Simulation summary

At the PET-MAD-S 1.6 (machine-learned potential) level, trigonal Hf3AuZn2 (space group P-3m1, no. 164) (uniaxially strained by +1% along [0001]) shows an energy relative to the unstrained structure of 0.507 meV per atom and a uniaxial stress σ (positive in tension) of 0.894 GPa.
According to PBE+D3(BJ), an atomically thin sheet of GeSe2 (biaxially strained in plane by +3.2%) has an energy relative to the unstrained structure of 20.40 meV per atom and a mean normal membrane stress (tension positive) of 2.607 N/m.
At the r²SCAN level, monoclinic Na2Cu4S3 (space group C2/m, no. 12) ((010)-plane biaxial strain: +1.2%) shows an energy relative to the unstrained structure of 1.598 meV per atom and a half-trace of the in-plane stress tensor (compression negative) of 1.220 GPa.
At the PET-OMat-S (machine-learned potential) level, monoclinic HfTa2C3 (space group C2/m, no. 12) (uniaxially strained by -1.5% along [010]) shows an energy relative to the unstrained structure of 3.614 meV per atom and a uniaxial stress σ (positive in tension) of -6.737 GPa.